- Sc4RuCu2Zn (R-3m): DFT-r2SCAN DOS(E$_F$) 0.63 per eV per atom